DFT results

NV⁻ colour centre in diamond with strain components (+2%, +2%, +2%) by VASP (PBE, k-mesh) → zero-phonon line (ZPL) 1.561 eV, Huang–Rhys vibronic coupling parameter S 2.05, z-axis Stark dipole moment 2.19 D
OV⁰ in strained 3C-SiC with ε = (+1.8%, +1.8%, 0%) by our DFT code (r2SCAN) → zero-phonon line (ZPL) 1.284 eV, Huang–Rhys vibronic coupling parameter S 1.78, radiative lifetime 28.2 ns
C_B(0,0)–C_N(-1,-2) defect pair in hBN under (+3, +3)% strain by our DFT code (HSE06) → zero-phonon line (ZPL) 2.500 eV, Huang–Rhys vibronic coupling parameter S 4.13, radiative lifetime 15.1 ns, dipole moment difference between excited and ground states 10.7 D, ground-state-to-triplet energy gap 1.65 eV
NV⁻ center in 3C-SiC with three side C atoms under (−2, −2, +1)% strain by VASP (PBE, k-mesh) → zero-phonon line (ZPL) 0.8610 eV, Huang–Rhys vibronic coupling parameter S 0.601